r²SCAN's bands and phonons, by Fröhlich's formula run on BeAl2SiN4 (I-42m) finished: larger of the electron and hole Fröhlich coupling constants, using r2SCAN phonons = 2.0
r²SCAN's bands and phonons, by Fröhlich's formula run on CsYCdSe3 (cesium yttrium cadmium selenide) (Cmcm) finished: larger of the electron and hole Fröhlich coupling constants, using r2SCAN phonons = 2.4
r²SCAN's bands and phonons, by Fröhlich's formula run on MgSO4 (Cmcm) finished: larger of the electron and hole Fröhlich coupling constants, using r2SCAN phonons = 4.8